Computed values

Calculations on a Si₂Ge≡Ge• centre near the SiO₂/relaxed Si₀.₅Ge₀.₅(001) interface (depth in Si₀.₅Ge₀.₅ = 1.4 Å, relative to interface 1) with HISS (remark: one site in one model; the same calculation in HSE06 failed its lab check on Si and SiC) yield a transition level above valence band of Si0.5Ge0.5 (+1/0) of 0.14 eV and a transition level above valence band of Si0.5Ge0.5 (0/-1) of 0.89 eV.

Calculations on a Ge vacancy (V_Ge) near the interface of a coherent Si₀.₅Ge₀.₅ film on Si(001) (2.1 angstroms inside the Si₀.₅Ge₀.₅ from interface 1, at a site with 2 Ge and 2 Si bonds) with TASK (remark: one site in one model; the same calculation in HSE06 missed its lab check) yield a transition level above valence band of Si0.5Ge0.5 (0/-1) of 0.15 eV and a transition level above valence band of Si0.5Ge0.5 (-1/-2) of 0.28 eV.

With HSE06, we obtain for a Si dangling bond (backed by one Ge, one O and one Si) near the interface of HfO2/SiO2 on Si0.5Ge0.5(001) strained to Si (0.6 Å into the Si0.5Ge0.5 from interface 1, the upper (001) face of Si0.5Ge0.5 against SiO2) (remark: one site in one model; one charge is only metastable; this method failed its lab check on Si and SiC) a transition level above valence band of Si0.5Ge0.5 (0/-1) of 0.83 eV, a transition level below conduction band of Si0.5Ge0.5 (0/-1) of -0.09 eV, a transition level above valence band of amorphous SiO2 (0/-1) of 5.32 eV, a transition level below conduction band of amorphous SiO2 (0/-1) of 2.16 eV, a transition level above valence band of amorphous HfO2 (0/-1) of 4.53 eV and a transition level below conduction band of amorphous HfO2 (0/-1) of 1.02 eV.